formula, symmetry, case, functional, "distance of the Y atom from the lattice site, charge +1 [angstrom]"
HfZrO₄ (HZO), "P2₁, monoclinic", "Y_Zr, an ordered alloy", DD-RSH-CAM, 0.07